orthorhombic Hf2TaIr5 (space group Pbam) was studied in BEEF-vdW, where its N(E) within ~0.4 eV of EF equals 0.476 states/eV per atom.
Within rVV10, a sheet of Sb2OSSe (space group C2/m) (2 layers) is found to have a calculated minimum direct band gap of 1.464 eV.
Within HSE12, a neutral Ag_{i} center in orthorhombic Au2Ag (space group Cmcm) (supercell size: 36 atoms) (remark: doubtful) is found to have a N(E) within ~0.4 eV of EF of 0.214 states/eV per atom.
Within OFR2, a neutral Nb_{Pd} center in tetragonal NbPt5Pd2 (space group I4/mmm) (32 atoms per supercell, pure elements as reference) (remark: doubtful: it includes the strain energy of another functional's geometry) is found to have a formation energy of -2.06 eV.